r²SCAN predicts that Al<sub>4</sub>GaN<sub>2</sub>P<sub>3</sub> (I-4m2, tetragonal) (+0.8% biaxial strain in the (001) plane) has an energy relative to the unstrained structure of 1.097 meV per atom and a mean biaxial stress (tension positive) of 1.385 GPa.